Computed values

With GGA-PBEsol, we obtain for the band of the skeletal bend at N bonded to two C and two Cu (mixed with the antisymmetric Cu-N stretch of N bonded to two C and two Cu; the lower in wavenumber of 2 such; one mode per cell) at the reacting site after the step SiMe3(NMe2) → SiMe3* + NMe2* on adsorbate-free Cu(111) (0.9 nm² cell) (remark: such values missed their lab check in r2SCAN+rVV10; the product may have lower forms) a harmonic frequency ω of 364 1/cm.
With harmonic transition-state theory on r2SCAN+rVV10//rev-vdW-DF2, we obtain for CH3CH2I(ads) → C2H5(ads) + I(ads) on Ir(111) at a CH2CHCH2 precoverage of 2.9 nm⁻² (1.03 nm² cell) (remark: the same calculation in rev-vdW-DF2 missed its lab check on clean surfaces' barriers; the program warned about an electronic state; the layer rearranges into a higher form than its reference, and a lower one may exist; any barrier to entering the layer is left out) a log10 of the unblocked reaction probability per gas-surface encounter at 300 °C (no blocking by the layer) of 0.0.
Calculations on a Ta atom (in C8H24N4Ta; bonded to 4 N, and to 2 O of the surface) of the adsorbed product of the step O-H* + Ta(NMe2)5 → O-Ta(NMe2)4* + HNMe2 on OH-terminated amorphous HfO2 (6.7 OH nm⁻²) (coverage 0.84 per nm²) with r2SCAN+rVV10 (remark: one small patch, and a learned potential made the glass; the product may have lower forms) yield a minimum bond distance r_min(Ta–N) of 2.02 Å, a largest bond length d(Ta–N) of 2.25 Å, a d_min(Ta_ads–O_surf) of 2.05 Å, a maximum Ta–O bond distance to the substrate of 2.12 Å and a vertical offset Δz from the highest non-H atom of the pre-adsorption surface of 0.8 Å.
Calculations on SiH2I2 adsorbate on 4H-SiC(0001) with a complete Si–H termination layer (coverage 1.02 per nm², intact) with RPBE-D3//r2SCAN+rVV10 (remark: not checked against measurements) yield an energy of adsorption, negative when adsorption is favorable of -0.36 eV.
Calculations on gaseous SiCl2(OH2) (name: aquadichlorosilicon) with binary-encounter-Bethe (BEB) theory on G0W0 levels//ωB97X-D3(BJ) (remark: this method missed its lab check) yield a maximum of the total ionization cross section σ_ion(E) for electron collisions of 12.9 Å².
With r2SCAN with HSE06 band edges + a polaron self-interaction correction, we obtain for the point defect Hf_In in AlInP2 (#115) (remark: this method missed its lab check on levels) a ZPL energy for hole capture by the 0 charge state of 1.67 eV, a relaxation energy for hole capture in charge state 0 of 0.13 eV and an emission FWHM at 300 K for hole capture in charge state 0 of 0.19 eV.
With r2SCAN ΔSCF on HSE06 geometries, we obtain for an O atom (bonded to 3 Al at 1.78 to 1.84 Å; 3.4 Å from the defect's centre; 4.6 Å into the amorphous Al2O3 from the other interface) at an O vacancy (charge +2; 5.2 Å into the amorphous Al2O3 from the interface) in a stack of amorphous ZrO2 on amorphous Al2O3 (remark: atoms' shifts narrowly missed their lab check; one small model of the interface; includes a wider rearrangement of the stack; includes this model's interface dipole) an O 1s BE shift (reference: mean peak position inside the amorphous ZrO2, defect absent) of 2.12 eV.
Calculations on the point defect Ta_i in alpha-Al2O3 (net spin 2 μB at charge -1 and 1 μB at charge -2, in a metastable form at charge -1) with HSE (remark: one charge is never the lowest (negative U); such values missed their lab check) yield a photoluminescence linewidth at 0 K for recombination of a conduction-band electron with the defect in charge state -1 of 0.64 eV and an emission FWHM at 0 K for hole capture in charge state -2 of 0.65 eV.